| Formula | Space group | System | Method | Remark | Result |
|---|---|---|---|---|---|
| ordered Ba0.5Sr0.5CuGa | P-3m1, No. 164 | using the BaSrPd2Ga2 cell parameters | r2SCAN | doubtful | c-axis unscreened plasma energy 3.363 eV |
| hexagonal titanium diboride | - | - | optPBE-vdW | doubtful | c-axis unscreened plasma energy 3.332 eV |
| Mg2TiCd | P4/mmm | - | r2SCAN | not the ground state | c-axis unscreened plasma energy 4.366 eV; orientation-averaged ρλ product 15.03 10⁻¹⁶ Ω m²; ρλ figure of merit for basal-plane transport 13.70 10⁻¹⁶ Ω m²; product of resistivity and electron mean free path along the c direction 18.64 10⁻¹⁶ Ω m² |
| barium copper zinc germanide (Ba2CuZnGe2) | P-6m2, No. 187 | using the Ba2CuZnSn2 cell parameters | PBEsol | doubtful | c-axis unscreened plasma energy 0.544 eV; product of resistivity and electron mean free path along the c direction 309.6 10⁻¹⁶ Ω m² |
| Pd-Ag compound Pd3Ag | I4/mmm, No. 139 | - | PBEsol | doubtful | c-axis unscreened plasma energy 4.207 eV |
| V-Ni-Zn compound VNi2Zn | P4/mmm, No. 123 | using the VRu2Zn cell parameters | r2SCAN | - | c-axis unscreened plasma energy 3.257 eV; orientation-averaged ρλ product 13.30 10⁻¹⁶ Ω m²; ρλ figure of merit for basal-plane transport 11.43 10⁻¹⁶ Ω m²; product of resistivity and electron mean free path along the c direction 19.78 10⁻¹⁶ Ω m² |
| Zr-Pt-Pd-Zn compound ZrPtPdZn | I-4m2, No. 119 | - | r2SCAN | doubtful: two programs disagree under PBEsol | c-axis unscreened plasma energy 1.361 eV; product of resistivity and electron mean free path along the c direction 77.46 10⁻¹⁶ Ω m² |
| Ti-W-Rh compound Ti2WRh | P4/mmm, No. 123 | - | r2SCAN | doubtful | c-axis unscreened plasma energy 4.154 eV |